Computed values

| formula | space group | system | method | remark | result |
|---|---|---|---|---|---|
| BaH<sub>5</sub>O<sub>3</sub>Br | P4/nmm | substitutional N impurity at the O site (NO) (1-fold site), 1-in-12 replacement | r²SCAN+D3(BJ)-ATM | - | net magnetic moment of the simulation cell (spin only) 1 Bohr magnetons |
| zincblende ZnTe | - | substitutional Ni impurity at the Zn site (NiZn), 1-in-27 replacement | LDA | - | net magnetic moment of the simulation cell (spin only) 2 Bohr magnetons; highest spin moment of any atom 0.990 Bohr magnetons |
| K<sub>2</sub>AlF<sub>6</sub> | - | (10-10) slab, approximately 10 Å thick, indexed in the ordered unit cell, with Na on the outermost K sites | WC | doubtful | electron work function 8.27 eV |
| MnGa<sub>3</sub> (100) | P4<sub>2</sub>/mnm | slab thickness = 9.2 Å | r2SCAN | doubtful | electron work function 3.95 eV |
| RbCuO<sub>2</sub> (100) | Cmcm | slab thickness = 9.7 Å | HSE06 | - | calculated E<sub>gap</sub> 2.63 eV |
| CuZn<sub>2</sub>Al (100) | Pmmn | slab thickness = 8.6 Å | HSE06 | doubtful | density of states within about 0.2 eV of the Fermi energy 0.211 states/eV per atom |
| In<sub>5</sub>GaPSb<sub>5</sub> | Cm | neutral vacant In site (VIn) (site 1 of 5), supercell size: 36 atoms, reference: pure elements | MS1 | doubtful: it includes the strain energy of another functional's geometry | E<sub>form</sub> 2.32 eV |
| Sc3ZnO | Pm-3m | F substituting for O, 1 in 7 | r²SCAN+rVV10 | - | density of states within about 0.4 eV of the Fermi energy 0.458 states/eV per atom |
| CrIr<sub>5</sub> (10-10) | P-62m | slab thickness = 16.2 Å | r²SCAN-L | - | electron work function 4.99 eV |
| Pd6Zn2B | Fm-3m | (111) surface, 9.1 Å film | HSE06 | - | electron work function 4.61 eV |
| LaAuZn<sub>2</sub>In | I-4m2 | - | SevenNet-l3i5 (machine-learned potential) | - | bulk modulus 71 GPa |
| K<sub>2</sub>PdS<sub>2</sub> | Immm | substitutional Ga impurity at the Pd site (GaPd), 1-in-7 replacement | r2SCAN | - | cell parameter a 3.622 angstrom; b-axis length 7.181 angstrom; lattice parameter c 9.371 angstrom; ⟨d<sub>NN</sub>⟩ (dopant site, 4-fold coordination) 2.353 angstrom; per-atom volume change ΔV/V<sub>0</sub> 0.832 % |
| ZrTiMoPd | F-43m | neutral vacant Mo site (VMo), supercell size: 32 atoms, reference: pure elements | LAK | doubtful: it includes the strain energy of another functional's geometry | E<sub>form</sub> 0.71 eV |
| LaZrCu (001) | Cmcm | slab thickness = 9.9 Å | r²SCAN+D3(BJ) | - | electron work function 3.37 eV |
| AgCu<sub>2</sub>SnSe<sub>4</sub> | I-42m | neutral Sn-on-Se antisite (SnSe), 32-atom host supercell | r2SCAN | - | density of states within about 0.4 eV of the Fermi energy 0.376 states/eV per atom |
| BaSrZn2Sn2 | P-3m1 | (11-20) surface, 6.9 Å film | r2SCAN | - | density of states within about 0.2 eV of the Fermi energy 0.483 states/eV per atom |
| 3R-CuAlO<sub>2</sub> (11-20) | - | slab thickness = 10.0 Å | r2SCAN | - | IP 4.64 eV |
| Nb<sub>3</sub>V<sub>2</sub>N<sub>5</sub> | P-6m2 | substitutional P impurity at the N site (P<sub>N</sub>) (next to 3 Nb and 3 V), 1-in-20 replacement | rMS-RPBEl | - | density of states within about 0.4 eV of the Fermi energy 0.197 states/eV per atom |
| HfSe3 | P21/m | Nb substituting for Se (site 1 of 3), 1 in 24 | rVV10 | doubtful | ΔE<sub>sub</sub> -0.24 eV |
| LiScI<sub>4</sub> | C2/m | 2D sheet, 4 ML | sX-LDA | - | calculated direct gap E<sub>g</sub>,dir 2.336 eV |
| Ti4Ni7Ge6 | Im-3m | Mn substituting for Ni (6-fold site), 1 in 14 | SevenNet-0 (machine-learned potential) | - | ΔE<sub>sub</sub> 0.28 eV |
| Cs<sub>2</sub>SCl<sub>4</sub>Br<sub>2</sub> | I4/mmm | - | r2SCAN | - | ΔH<sub>f</sub> -1.18 eV/atom |
| stannite-type Cu<sub>2</sub>ZnSnSe<sub>4</sub> | - | substitutional C impurity at the Se site (CSe), 1-in-16 replacement | PBEsol | - | calculated occupied-unoccupied gap 0.000 eV |
| Mo<sub>3</sub>Re<sub>2</sub>S<sub>10</sub> | Cm | 2D sheet, layer number N = 1 | PET-MAD-S 1.6 (machine-learned potential) | doubtful: it includes the strain energy of another functional's geometry | ΔH<sub>f</sub> -0.75 eV/atom |